Formula	System	Functional	Remark	Energy change on moving the solute from a substitutional site in bulk Mo to the segregation site [eV]
Pb at the Σ5 (310)/[001] symmetric tilt GB in body-centred cubic Mo	solute swapped for a Mo atom 1.2 Å from the plane of the boundary, one per 0.78 nm² of boundary area	r2SCAN	this method missed its lab check	-0.76